Computed values

With r²SCAN, we obtain for VZnSn4 (P4/mcc) (remark: With all its spins parallel, the crystal lies 40 meV per spin above this order in r2SCAN, which is far less than in the model. So its spins don't follow the model, and none of these values can be relied on) a site-averaged V spin moment (incl. induced contributions) of 1.58 μ_B.